DFT results

compound & space group & method & result \\
\hline
Ni$_{7}$Ce$_{2}$P$_{4}$ & No. 31 & DFT-r2SCAN & free-carrier plasma energy without interband screening 1.30 eV; lowest unscreened intraband plasma energy over electric-field directions 0.99 eV; lowest volume plasmon energy E$_{p}$ 17.61 eV; solar absorptance at zero transmittance 47 %; daylight transmittance of a 10 nm film 29 %; spectral width of the hyperbolic regime 0.00 eV \\
AuPdCaGe & No. 129 & DFT-r2SCAN & shortest Pd–Ge distance 2.50 angstrom; shortest Au–Ge distance 2.60 angstrom; shortest Ca–Au distance 2.99 angstrom \\